Computed values

When the elementary step NH3(ad) → NH2(ad) + H(ad) on acac-modified Ru(10-15) (ligand density 1.8 nm⁻²) (1.69 nm² cell, acac: acetylacetonate) is calculated with rev-vdW-DF2, the breaking N-H bond distance at the TS is 1.37 Å, the abs(ν_imag) at the TS, rigid slab is 1202 cm^-1, the net QTAIM charge on the adsorbate in the transition state is -0.09 e and the zero-point energy correction to the forward activation energy is -0.18 eV.